Formula	Theory	W_sep [J m-2]	d_min (film–substrate) [Å]	Interface dipole Δ [eV]
P63/mmc YSF(0001) on Pnma SnSe(100)	r2SCAN+rVV10	0.307	2.92	1.03